DFT results

InGaZnO4 in the amorphous state, O atom (bonded to 2 In and 1 Ga; 3.28 Å from the defect) at an O vacancy holding two H (charge 0; as two H on metals; the missing O was bonded to 2 In, 1 Ga and 1 Zn; nearest metals In at 2.1 Å, Zn at 2.2 Å, Ga at 2.3 Å, In at 2.6 Å and Zn at 3.0 Å)
functional: DFT (r2SCAN)
remark: such values missed their lab check; a learned potential made the glass
¹⁷O quadrupolar coupling constant C_Q: 5.16 MHz
η (EFG): 0.33

amorphous ternary oxide containing indium and gallium in a mole ratio of 1 to 1, O atom (bonded to 3 Ga; 2.53 Å from the defect) at an O vacancy holding two H (charge +2; as one H on metal and a hydroxyl; the missing O was bonded to 1 In and 2 Ga; nearest metals Ga at 1.6 Å, In at 2.1 Å, Ga at 2.7 Å, Ga at 3.0 Å and In at 3.2 Å)
functional: HSE06 on r2SCAN geometries
remark: such values missed their lab check; a learned potential made the glass
¹⁷O quadrupolar coupling constant C_Q: 4.68 MHz

amorphous oxide with a metal composition of In:Ga:Zn = 4:1:1, O atom (bonded to 2 In and 1 Ga; 3.63 Å from the defect) at interstitial H (charge -1; as a hydroxyl; nearest metals In at 2.4 Å, In at 2.5 Å, In at 2.8 Å, In at 2.9 Å and In at 2.9 Å)
functional: DFT (r2SCAN)
remark: such values missed their lab check; a learned potential made the glass; it may ionize in a larger cell; metals trap two of the electrons, and in HSE06 such forms are almost never as stable as charge +1; includes a lasting rearrangement of the glass
¹⁷O quadrupolar coupling constant C_Q: 4.07 MHz
η (EFG): 0.38

amorphous oxide with a metal composition of In:Ga:Zn = 2:1:2, O atom (bonded to 2 In and 2 Zn; 2.80 Å from the defect) (the higher in coupling of 2 such) at an O vacancy (charge +2; the missing O was bonded to 1 Ga and 3 Zn; nearest metals Ga at 1.8 Å, Zn at 2.0 Å, Zn at 2.2 Å, Zn at 2.7 Å and In at 3.6 Å)
functional: HSE06 on r2SCAN geometries
remark: such values missed their lab check; a learned potential made the glass
¹⁷O quadrupolar coupling constant C_Q: 3.56 MHz

amorphous oxide with a metal composition of In:Ga:Zn = 1:2:1, O atom (bonded to 1 In, 1 Ga and 1 Zn at 1.86 to 2.15 Å), undefected host, quenched structure no. 2
functional: LAK on r2SCAN geometries
remark: such values missed their lab check; a learned potential made the glass
¹⁷O quadrupolar coupling constant C_Q: 4.62 MHz

amorphous ternary oxide containing indium and gallium in a mole ratio of 1 to 5, O atom (bonded to 4 Ga; to 3 Ga without the defect; 3.11 Å from the defect) at an O vacancy holding one H (charge -1; as H on metal; the missing O was bonded to 3 Ga; nearest metals Ga at 2.1 Å, Ga at 2.2 Å, Ga at 2.3 Å, Ga at 3.1 Å and Ga at 3.7 Å)
functional: HSE06 on r2SCAN geometries
remark: such values missed their lab check; a learned potential made the glass; metals trap two of the electrons, and in HSE06 such forms are almost never as stable as charge +1; includes a lasting rearrangement of the glass
¹⁷O quadrupolar coupling constant C_Q: 2.88 MHz

amorphous ternary oxide containing gallium and zinc in a mole ratio of 5 to 1, O atom (bonded to 2 Ga and 1 Zn at 1.83 to 1.99 Å) (the lower in coupling of 2 such), undefected host, quenched structure no. 2
functional: r2SCAN with semicore states
remark: such values missed their lab check; a learned potential made the glass
¹⁷O quadrupolar coupling constant C_Q: 4.31 MHz

amorphous In-Ga-Zn oxide (In:Ga:Zn = 1:1:2), O atom (bonded to 1 In and 2 Ga; 3.59 Å from the defect) at interstitial H (charge -1; as H on metal; nearest metals Zn at 1.7 Å, Ga at 1.7 Å, Zn at 2.9 Å, Zn at 3.0 Å and In at 3.3 Å)
functional: DFT (r2SCAN)
remark: such values missed their lab check; a learned potential made the glass; usually not the lowest form at this charge; includes a lasting rearrangement of the glass; the sign means little, as η is near 1
¹⁷O quadrupolar coupling constant C_Q: 3.89 MHz
η (EFG): 0.95

amorphous oxide with a metal composition of In:Ga:Zn = 1:3:6, O atom (bonded to 1 Ga and 3 Zn at 1.90 to 2.27 Å), undefected host, quenched structure no. 1
functional: LAK on r2SCAN geometries
remark: such values missed their lab check; a learned potential made the glass
¹⁷O quadrupolar coupling constant C_Q: 2.27 MHz

amorphous oxide with a metal composition of In:Ga:Zn = 4:2:3, O atom (bonded to 4 In; 3.37 Å from the defect) at an O vacancy holding one H (charge +1; as H on metal; the missing O was bonded to 3 In and 1 Zn; nearest metals In at 2.1 Å, In at 2.3 Å, Zn at 2.4 Å, In at 2.7 Å and Zn at 3.1 Å)
functional: HSE06 on r2SCAN geometries
remark: such values missed their lab check; a learned potential made the glass
¹⁷O quadrupolar coupling constant C_Q: 2.69 MHz

amorphous oxide with a metal composition of In:Ga:Zn = 5:1:6, O atom (bonded to 1 In and 2 Zn; 3.36 Å from the defect) at an O vacancy holding one H (charge +1; as H on metal; the missing O was bonded to 1 In, 1 Ga and 1 Zn; nearest metals Ga at 1.8 Å, In at 2.0 Å, Zn at 2.8 Å, In at 3.4 Å and Zn at 3.7 Å)
functional: DFT (r2SCAN)
remark: such values missed their lab check; a learned potential made the glass
¹⁷O quadrupolar coupling constant C_Q: 4.75 MHz
η (EFG): 0.38

amorphous ternary oxide containing indium and gallium in a mole ratio of 1 to 2, O atom (bonded to 1 In and 2 Ga; to 2 In and 2 Ga without the defect; 2.54 Å from the defect) at an O vacancy (charge +2; the missing O was bonded to 4 Ga; nearest metals Ga at 2.1 Å, Ga at 2.1 Å, Ga at 2.1 Å, Ga at 2.2 Å and Ga at 3.3 Å)
functional: HSE06 on r2SCAN geometries
remark: such values missed their lab check; a learned potential made the glass; the sign means little, as η is near 1
¹⁷O quadrupolar coupling constant C_Q: -4.01 MHz

amorphous ternary oxide containing indium and zinc in a mole ratio of 5 to 1, O atom (bonded to 3 In and 1 Zn; 2.87 Å from the defect) at interstitial H (charge +1; as a hydroxyl; nearest metals Zn at 2.2 Å, In at 2.5 Å, In at 2.5 Å, Zn at 2.7 Å and In at 2.8 Å)
functional: DFT (r2SCAN)
remark: such values missed their lab check; a learned potential made the glass
¹⁷O quadrupolar coupling constant C_Q: -1.65 MHz
η (EFG): 0.44

amorphous oxide with a metal composition of In:Ga:Zn = 2:2:1, O atom (bonded to 2 In and 1 Zn; to 3 In and 1 Zn without the defect; 1.81 Å from the defect) at interstitial H (charge -1; as a hydroxyl; nearest metals In at 2.5 Å, Zn at 2.5 Å, In at 2.9 Å, Zn at 3.0 Å and In at 3.2 Å)
functional: DFT (r2SCAN)
remark: such values missed their lab check; a learned potential made the glass; metals trap two of the electrons, and in HSE06 such forms are almost never as stable as charge +1; includes a lasting rearrangement of the glass
¹⁷O quadrupolar coupling constant C_Q: -3.43 MHz
η (EFG): 0.69

amorphous oxide with a metal composition of In:Ga:Zn = 1:4:1, O atom (bonded to 2 In and 2 Ga; 3.42 Å from the defect) at an O vacancy (charge +2; the missing O was bonded to 1 In and 2 Ga; nearest metals In at 2.2 Å, Ga at 2.7 Å, Ga at 2.8 Å, In at 3.3 Å and Ga at 3.5 Å)
functional: HSE06 on r2SCAN geometries
remark: such values missed their lab check; a learned potential made the glass
¹⁷O quadrupolar coupling constant C_Q: 1.60 MHz

amorphous ternary oxide containing gallium and zinc in a mole ratio of 1 to 1, O atom (bonded to 1 Ga and 2 Zn; 3.07 Å from the defect) at an O vacancy holding one H (charge +1; as H on metal; the missing O was bonded to 2 Ga and 2 Zn; nearest metals Ga at 1.8 Å, Zn at 2.0 Å, Ga at 2.5 Å, Zn at 2.7 Å and Zn at 2.9 Å)
functional: HSE06 on r2SCAN geometries
remark: such values missed their lab check; a learned potential made the glass
¹⁷O quadrupolar coupling constant C_Q: -4.29 MHz

amorphous ternary oxide containing indium and zinc in a mole ratio of 1 to 5, O atom (bonded to 1 In and 3 Zn; 3.07 Å from the defect) at interstitial H (charge -1; as H on metal; nearest metals Zn at 1.6 Å, Zn at 1.7 Å, Zn at 2.7 Å, Zn at 2.7 Å and Zn at 2.8 Å)
functional: DFT (r2SCAN)
remark: such values missed their lab check; a learned potential made the glass; usually not the lowest form at this charge
¹⁷O quadrupolar coupling constant C_Q: 1.91 MHz
η (EFG): 0.63

amorphous In-Ga-Zn oxide (In:Ga:Zn = 1:3:2), O atom (bonded to 2 Ga and 1 Zn; 2.33 Å from the defect) at interstitial H (charge -1; as H on metal; nearest metals Ga at 1.5 Å, Zn at 2.6 Å, Ga at 3.0 Å, Ga at 3.0 Å and Ga at 3.1 Å)
functional: LAK on r2SCAN geometries
remark: such values missed their lab check; a learned potential made the glass; usually not the lowest form at this charge
¹⁷O quadrupolar coupling constant C_Q: 5.73 MHz

amorphous In-Ga-Zn oxide (In:Ga:Zn = 2:3:1), O atom (bonded to 3 Ga; 3.54 Å from the defect) at an O vacancy (charge +2; the missing O was bonded to 1 In, 1 Ga and 1 Zn; nearest metals In at 2.8 Å, Zn at 2.9 Å, Ga at 3.1 Å, In at 3.3 Å and Ga at 3.5 Å)
functional: LAK on r2SCAN geometries
remark: such values missed their lab check; a learned potential made the glass; includes a lasting rearrangement of the glass
¹⁷O quadrupolar coupling constant C_Q: 5.20 MHz

amorphous oxide with a metal composition of In:Ga:Zn = 10:1:1, O atom (bonded to 3 In at 2.00 to 2.15 Å), undefected host, quenched structure no. 1
functional: r2SCAN with semicore states
remark: such values missed their lab check; a learned potential made the glass
¹⁷O quadrupolar coupling constant C_Q: 4.94 MHz

amorphous ternary oxide containing gallium and zinc in a mole ratio of 1 to 2, O atom (bonded to 1 Ga and 2 Zn; 3.37 Å from the defect) at interstitial H (charge -1; as a hydroxyl; nearest metals Ga at 2.4 Å, Zn at 2.5 Å, Zn at 2.5 Å, Zn at 2.6 Å and Zn at 3.0 Å)
functional: LAK on r2SCAN geometries
remark: such values missed their lab check; a learned potential made the glass; it may ionize in a larger cell; metals trap two of the electrons, and in HSE06 such forms are almost never as stable as charge +1
¹⁷O quadrupolar coupling constant C_Q: 4.40 MHz